crystal  system  method  remark  energy of the crystal that it was cut from relative to the bulk monoclinic (P21/c) phase [meV per cation]
substrate-free Hf0.5Zr0.5O2 film with a thickness of 2 cation layers, cut parallel to the (010) plane of the polar Pca21 crystal  polar axis c, Hf and Zr in alternate planes, in-plane lattice relaxed, with areas as cut, bare  one-shot HSE06 on r²SCAN+rVV10 orbitals and geometries  not checked against measurements  66.1
freestanding HfO2 membrane with (112) faces and 5 cation layers, derived from the tetragonal P42/nmc polymorph  Miller indices referred to a 3.6 × 3.6 × 5.2 Å cell, clean surface, symmetry-constrained  PBEsol on r²SCAN+rVV10 geometries  not checked against measurements  134.8
substrate-free ZrO2 film with a thickness of 2 cation layers, cut parallel to the (010) plane of the polar Pca21 crystal  clean slab with relaxed in-plane lattice vectors, areas from the initial (as-cut) cell, polar axis along [001]  r²SCAN+rVV10  not checked against measurements  34.8